LDA gives Te substituting for S (site 1 of 7) in Hf3ZrS7Se in P3m1 (1 in 28) (remark: doubtful: it includes the strain energy of another functional's geometry) a substitutional energy of 1.37 eV.

BEEF-vdW gives a (110)-oriented tetragonal TiAu2Cu surface in No. 123 (8.4 Å slab) an E_vac − E_F of 4.69 eV.

GGA-PBEsol predicts that tetragonal MgZr2Ir3 in No. 123 has a ΔH_f of -0.71 eV per atom.

HSE gives Si incorporated on the Ge sublattice in tetragonal Y4Ge2N in No. 139 (1-in-10 replacement) (remark: doubtful: it includes the strain energy of another functional's geometry) a substitutional energy of 0.36 eV.

LAK predicts that AlB2-type NbB2 has a DOS near E_F (about ±0.4 eV) of 0.347 states/eV per atom.

r²SCAN+D3(BJ) predicts that ZrTi2Sn2S10 in C2/m has a theoretical band gap of 0.62 eV.

EV93 predicts that a (010)-oriented wolframite-type GaNbO4 surface (11.1 Å slab) has an ionization potential (IP) of 6.74 eV.

LDA gives tetragonal YTa2Ge2 in No. 139 a DOS near E_F (about ±0.4 eV) of 0.320 states/eV per atom.

HSE gives the (110) surface of CaYCu2Ga4 in Amm2 (3.6 Å film) a theoretical band gap of 0.00 eV.

r²SCAN gives Ta substituting for U in USiS in P4/nmm (1 in 8) (remark: doubtful: the cell isn't fully relaxed) a DOS near E_F (about ±0.4 eV) of 0.766 states/eV per atom, a spin polarisation near the Fermi level of 71.65 %, a net spin magnetisation per cell of 16.12 μ_B and a highest spin moment of any atom of 2.363 μ_B.

GGA-PBEsol gives a neutral O interstitial in MgFe6P4 in P-6m2 (33-atom cell) a largest displacement of a host atom of 0.342 angstrom.

optB88-vdW predicts that A15 Nb3Al in No. 223 has a DOS near E_F (about ±0.4 eV) of 1.297 states/eV per atom.

HSE predicts that a (0001)-oriented rhombohedral Mg4Pt3 surface in No. 166 (7.1 Å slab) has an E_vac − E_F of 3.21 eV.

r²SCAN+SOC predicts that In incorporated on the Ru sublattice in post-perovskite CaRuO3 (1-in-6 replacement) has a DOS near E_F (about ±0.4 eV) of 0.625 states/eV per atom.

HISS predicts that PdNiIn3 in P-3m1 has a theoretical band gap of 0.00 eV.

PET-MAD-S 1.6 (machine-learned potential) gives neutral interstitial F in monoclinic Nb2AsP in No. 7 (relative to the pure elements, supercell of 32 atoms) an energy of formation of -1.51 eV.

r²SCAN gives a neutral vacant O site (site 1 of 2) in 6H-BaFeO3 (supercell of 30 atoms) a DOS near E_F (about ±0.4 eV) of 0.211 states/eV per atom, a spin polarisation near the Fermi level of -72.04 %, a net spin magnetisation per cell of 22 μ_B and a highest spin moment of any atom of 3.749 μ_B.

r²SCAN gives a (11-20)-oriented rhombohedral Cd3ZnSTe3 surface in No. 160 (11.0 Å slab) an ionization potential (IP) of 5.59 eV.

BEEF-vdW gives monoclinic Hf3Ti5Co4Au4 in No. 8 a theoretical band gap of 0.00 eV.

r²SCAN+rVV10 predicts that neutral interstitial O in tetragonal SrNi4SbAs2 in No. 123 (relative to the pure elements, supercell of 32 atoms) has an energy of formation of -1.55 eV.

HSEsol gives a neutral vacant Ni site (12-fold site) in orthorhombic YNi3Zn2 in No. 65 (supercell of 36 atoms) a DOS near E_F (about ±0.4 eV) of 0.448 states/eV per atom.

rVV10 gives monoclinic SnPt2STe5 in No. 8 a mean atomic volume of 27.4 Å^3/atom.

PBEsol+DMFT gives the (100) surface of Rb2PdH4 in P42/mnm (14.5 Å film) a largest paramagnetic-state d-shell local moment at long times of 0.021 μ_B and an instantaneous d-shell moment (maximum over sites) of 0.661 μ_B.

GGA-PBEsol predicts that a (110)-oriented tetragonal Ti4VPd3 surface in No. 123 (4.1 Å slab) has a theoretical band gap of 0.00 eV.